First-principles data

1. B$_6$Mg$_4$O$_{13}$ in I-43m, #217: r2SCAN (remark: signs depend on the cell's orientation) piezoelectric stress coefficient (e14) 0.12 C/m²
2. GaSe$_2$ in P1, #1: r2SCAN+rVV10 and r2SCAN (remark: signs depend on the cell's orientation) piezoelectric stress coefficient (e31) -0.16 C/m², piezoelectric stress coefficient (e32) -0.68 C/m², piezoelectric stress coefficient (e33) -0.33 C/m², piezoelectric stress coefficient (e34) 0.21 C/m², piezoelectric stress coefficient (e35) 0.08 C/m², piezoelectric stress coefficient (e36) -0.16 C/m²
3. sodium yttrium pyrophosphate in P2$_1$, #4: r2SCAN (remark: signs depend on the cell's orientation) piezoelectric stress coefficient (e34) 0.00 C/m², piezoelectric stress coefficient (e36) 0.15 C/m²
4. AgSm3SiS7 in No. 173: r2SCAN (remark: signs depend on the cell's orientation) piezoelectric stress coefficient (e14) 0.17 C/m², piezoelectric stress coefficient (e15) 0.28 C/m², piezoelectric stress coefficient (e31) 0.36 C/m², piezoelectric stress coefficient (e33) -0.78 C/m²
5. Ge$_3$O$_8$Si in P3$_2$21, #154: r2SCAN (remark: signs depend on the cell's orientation) piezoelectric stress coefficient (e11) -0.23 C/m², piezoelectric stress coefficient (e14) 0.15 C/m²
6. CaGeSe$_2$ in Pm, #6: r2SCAN+rVV10 and r2SCAN (remark: signs depend on the cell's orientation) piezoelectric stress coefficient (e31) 0.22 C/m², piezoelectric stress coefficient (e32) 0.39 C/m², piezoelectric stress coefficient (e33) 0.27 C/m², piezoelectric stress coefficient (e35) 0.03 C/m²
7. Ca$_3$O$_7$Sn$_2$ in Cmc2$_1$, #36: r2SCAN (remark: signs depend on the cell's orientation) piezoelectric stress coefficient (e15) -0.08 C/m², piezoelectric stress coefficient (e24) 0.06 C/m², piezoelectric stress coefficient (e31) -0.25 C/m², piezoelectric stress coefficient (e32) -0.17 C/m², piezoelectric stress coefficient (e33) 0.42 C/m²
8. indium monosulfide in R3m, #160: r2SCAN+rVV10 and r2SCAN (remark: signs depend on the cell's orientation) piezoelectric stress coefficient (e15) 0.04 C/m², piezoelectric stress coefficient (e22) 0.00 C/m², piezoelectric stress coefficient (e31) 0.03 C/m², piezoelectric stress coefficient (e33) -0.02 C/m²